A surface O atom (bonded to H and Si, and to Sn of the adsorbate; donating an H bond to O; level with the adsorbate-free surface's top heavy atom) beside intact adsorbed SnCl4 on SiO$_2$(101) (α-cristobalite, single SiOH: 4.9 nm⁻²) (adsorption density 0.61 nm⁻²) was studied in r²SCAN+rVV10, where its d(O–H) equals 0.98 angstrom, its d(O–Si) equals 1.66 angstrom, its d(O–Sn_ads) equals 2.36 angstrom and its H···A contact length of the donated hydrogen bond (A = O) equals 2.13 angstrom.
Within r²SCAN+rVV10, an O atom (bonded to H and C; donating an H bond to O) of intact adsorbed acetic acid on amorphous Al2O3 with 7.2 OH per nm² (coverage 0.90 per nm²) (remark: one small patch, and a learned potential made the glass; the surface is metastable, as it has a lower form) is found to have a d(O–H) of 1.05 angstrom, a d(O–C) of 1.29 angstrom, a H···A contact length of the donated hydrogen bond (A = O) of 1.50 angstrom and a height h above the top non-H atom of the adsorbate-free slab of 1.3 angstrom.